## TiCrAgS4 (space group #3)
DFT (r2SCAN) results
maximum spin magnetic moment on a single atom: 2.833 Bohr magnetons